Calculated properties

r2SCAN run on Ta2Nb2C3Sb2 (P-3m1) finished: mass per unit volume = 9.50 g cm⁻³, energy above the convex hull of competing phases = 56 meV/atom, E_coh = 6.81 eV per atom, density of states at the Fermi level = 0.40 per eV per atom
r2SCAN run on CaBe2Ge2-type PrNi₂As₂ finished: mass per unit volume = 8.10 g cm⁻³, energy above the convex hull of competing phases = -5 meV/atom, density of states at the Fermi level = 0.35 per eV per atom
r2SCAN run on AgBi₉Nb₄W₄O₃₆ (Pm, No. 6) finished: mass per unit volume = 8.20 g cm⁻³, E_coh = 5.42 eV per atom
r2SCAN run on intermetallic YNb₂Pd₉ (I4/mmm, No. 139) finished: mass per unit volume = 10.67 g cm⁻³, energy above the convex hull of competing phases = 29 meV/atom, E_coh = 5.05 eV per atom, density of states at the Fermi level = 0.31 per eV per atom
r2SCAN+rVV10 run on Sc₄AsTe₃ (Cmmm, No. 65) finished: mass per unit volume = 5.51 g cm⁻³, energy above the convex hull of competing phases = 49 meV/atom, E_coh = 4.85 eV per atom, density of states at the Fermi level = 0.53 per eV per atom
r2SCAN run on ordered MgSe₀.₅S₀.₅ (Pmc2₁, No. 26) finished: mass per unit volume = 2.73 g cm⁻³, energy above the convex hull of competing phases = 15 meV/atom, E_coh = 3.78 eV per atom
r2SCAN run on Mg3(PO4)2 (P21/c) finished: mass per unit volume = 3.01 g cm⁻³, energy above the convex hull of competing phases = 32 meV/atom, E_coh = 5.49 eV per atom [experiment: Mg3(PO4)2 (farringtonite, P21/c): density = 2.76 g/cm³ (calculated from X-ray cell)]
r2SCAN+rVV10 run on sodium cadmium selenide (Na₂CdSe₂) (Ibam, No. 72) finished: mass per unit volume = 4.12 g cm⁻³, energy above the convex hull of competing phases = 39 meV/atom, E_coh = 2.84 eV per atom